Within r2SCAN+rVV10 and r2SCAN, Bi1 S3 Sb1 in C2/m is found to have an electron–LO-phonon coupling constant αe of 1.50, an electron polaron stabilization energy of 36 meV, an electron polaron effective mass of 1.4 m₀, a hole Fröhlich parameter αh of 1.24, an Eb (hole polaron) of 29 meV and a hole polaron effective mass of 0.75 m₀. N2 S3 Sm4 in C2/m was studied in r2SCAN, where its electron–LO-phonon coupling constant αe equals 2.14, its electron polaron stabilization energy equals 103 meV, its electron polaron effective mass equals 1.9 m₀, its hole Fröhlich parameter αh equals 1.65, its Eb (hole polaron) equals 80 meV and its hole polaron effective mass equals 1.1 m₀.